First-principles data

Task: estimate the r2SCAN result for Ag2SrGeS4(001) surface [I222, No. 23] (11.4-Å-thick slab).
Answer: CBM depth below vacuum 3.69 eV

Q: What does GFN1-xTB (tight binding) give for a neutral Ge monovacancy (site 5 of 6) in SnGe6 [R-3m, No. 166] (calculated in a cell of 42 atoms)?
A: The density of states N(E) averaged over approximately E_F ± 0.4 eV is 0.254 states/eV per atom.

Q: What does PBEsol give for substitutional Mg on the Y site in YHOS [P2_1/m, No. 11] (1 out of 8)?
A: The substitutional energy is 4.17 eV.

Q: What does HSE06 give for La2Co2Ge2N [C2/m]?
A: The density of states N(E) averaged over approximately E_F ± 0.2 eV is 0.591 states/eV per atom.

Q: What does SevenNet-0 (machine-learned potential) give for a neutral U vacancy in UOSe [P4/nmm] (24-atom cell, from the pure elements)?
A: The formation energy E_f is 4.03 eV.

Q: What does LAK give for substitutional Hf on the Nb site (site 3 of 6) in ordered NbAs0.5P0.5 [Cm, No. 8] (x_Hf = 8.33%)?
A: The density of states N(E) averaged over approximately E_F ± 0.4 eV is 0.341 states/eV per atom.

Task: estimate the PBEsol result for substitutional O on the F site in K2PdF4 (potassium tetrafluoropalladate(II)) [P4/mmm, No. 123] (1 out of 16).
Answer: cell spin magnetic moment 1 μ_B and max. atomic spin moment m_s 0.482 μ_B

Task: estimate the r2SCAN+D3(BJ) result for TaTlRa2O6 [Fm-3m, No. 225].
Answer: theoretical minimum direct energy gap 2.844 eV

Q: What does r2SCAN give for a neutral Ir monovacancy in AgIrBa2C [P4/mmm, No. 123] (30-atom cell, μ_i = μ_i(pure element))?
A: The formation energy E_f is 3.41 eV.

Q: What does PET-OMAD-S (machine-learned potential) give for Al2Mo2V3Nb [C2, No. 5]?
A: The transverse sound velocity v_t of the polycrystalline aggregate is 3.216 km s⁻¹ and the θ_D^el is 440.1 K.

Q: What does BLYP give for substitutional Sn on the Al site in tetragonal AlPt3 [P4/mbm, No. 127] (1 out of 8)?
A: The density of states N(E) averaged over approximately E_F ± 0.4 eV is 0.523 states/eV per atom.

Task: estimate the PBEsol result for a neutral Ba monovacancy (next to 4 Au and 3 Cu) in CuAuBa2 [Pmc2_1, No. 26] (calculated in a cell of 32 atoms).
Answer: density of states N(E) averaged over approximately E_F ± 0.4 eV 0.654 states/eV per atom

Q: What does r2SCAN give for a neutral In monovacancy (site 3 of 4) in AlIn2N3 [P3m1, No. 156] (calculated in a cell of 36 atoms)?
A: The average outward displacement of the defect's nearest neighbors is 0.092 Å and the greatest distance moved by any host atom is 0.166 Å.

Q: What does r2SCAN give for substitutional Ge on the In site (site 1 of 2) in AlIn3Sc2N6 [P2/m, No. 10] (1 out of 6)?
A: The unit cell dimension a is 5.538 Å, the lattice parameter b is 3.211 Å, the lattice parameter c is 7.816 Å, the average bond length at the dopant site (6 nearest neighbors) is 2.296 Å and the relative variation of the volume per atom is 0.069 %.

Task: estimate the PBEsol result for Nb2Ru2C3 [P-1, No. 2].
Answer: average volume per atom 11.7 Å3/atom

Task: estimate the r2SCAN result for a neutral Te-on-Cd antisite (site 1 of 4) in Cd4Zn3SeTe6 [R3m] (42-atom cell, from the pure elements).
Answer: formation energy E_f 2.63 eV

Q: What does r2SCAN give for a (100) thin film of SnFr2I4 (thickness ≈ 12 Å, indices referred to the ordered cell)?
A: The theoretical energy gap is 1.47 eV.

Q: What does TASK give for ScIn3S6 [R3]?
A: The theoretical widest DOS gap near the Fermi level E_F is 2.416 eV and the theoretical E_gap (HOMO-LUMO) is 2.416 eV.

Task: estimate the HSE06 result for MnP-type iron arsenide(001) surface (11.8-Å-thick slab) (remark: not the ground state).
Answer: density of states N(E) averaged over approximately E_F ± 0.2 eV 0.203 states/eV per atom, spin polarization around the Fermi energy 17.52 % and max. atomic spin moment m_s 2.792 μ_B

Task: estimate the r2SCAN result for Nb2ScO6(001) surface [P2_1/c, No. 14] (11.3-Å-thick slab).
Answer: theoretical energy gap 0.86 eV

Q: What does r2SCAN give for In2MgPo4 [I-42m, No. 121]?
A: The average volume per atom is 38.7 Å3/atom.

Task: estimate the PBEsol result for FeCs2F6 [P-3m1, No. 164].
Answer: average volume per atom 17.9 Å3/atom

In experiments on undoped In2S3 (β, I41/amd), the band gap is 2.1 eV (indirect).
Task: estimate the HSE06 result for substitutional Na on the In site in corundum-type indium sulfide (1 out of 12).
Answer: theoretical widest DOS gap near the Fermi level E_F 0.678 eV, theoretical E_gap (HOMO-LUMO) 0.065 eV, cell spin magnetic moment 2 μ_B and max. atomic spin moment m_s 0.384 μ_B

Q: What does MACE-MPA-0 (machine-learned potential) give for CuFe2MnTe4 [P-42m, No. 111] (remark: not the ground state; doubtful: it relaxed to a cell whose proportions differ from the given one's by over 8%)?
A: The transverse sound velocity v_t of the polycrystalline aggregate is 1.583 km s⁻¹ and the θ_D^el is 175.3 K.

Q: What does HSE06+D3(BJ) give for a neutral S antisite on the Ti site (site 2 of 2) in ordered Zr0.2Ti0.8S2 [P-3m1, No. 164] (45-atom cell, μ_i = μ_i(pure element)) (remark: doubtful: it includes the strain energy of another functional's geometry)?
A: The formation energy E_f is 5.66 eV.

Q: What does PBEsol give for AlYN2 [Pna2_1, No. 33]?
A: The wavenumber of the lowest-lying optical phonon at the Brillouin zone centre (negative if imaginary) is 106.5 cm⁻¹.

Q: What does HSE06 give for the neutral O interstitial in IrSr3N3 [P6_3/m, No. 176] (28-atom cell, μ_i = μ_i(pure element)) (remark: doubtful: it includes the strain energy of another functional's geometry)?
A: The formation energy E_f is -3.98 eV.

Task: estimate the r2SCAN result for Pd3NiRh8Ti4 [I4/mmm, No. 139].
Answer: density of states N(E) averaged over approximately E_F ± 0.4 eV 0.825 states/eV per atom and energy relative to the composition-weighted average of TiRh2Ni and TiRh2Pd in their P4/mmm forms 3.150 meV atom⁻¹

Q: What does PBEsol give for AgSrBa2(100) surface [Pnma, No. 62] (4.2-Å-thick slab)?
A: The electron work function is 2.35 eV.

Task: estimate the SCAN+rVV10 result for Ti2Zr5N7 [R-3m, No. 166] (remark: doubtful: it includes the strain energy of another functional's geometry).
Answer: ΔH_f -2.01 eV atom⁻¹

Task: estimate the r2SCAN result for a neutral Pd-on-Hf antisite in HfPd2Au [P4/mmm] (32-atom cell).
Answer: average outward displacement of the defect's nearest neighbors 0.035 Å and greatest distance moved by any host atom 0.076 Å

Task: estimate the r2SCAN result for substitutional Cs on the Ba site (4-fold site) in palmierite-type Nb2Ba3O8 (1 out of 6).
Answer: cell spin magnetic moment 1 μ_B and max. atomic spin moment m_s 0.119 μ_B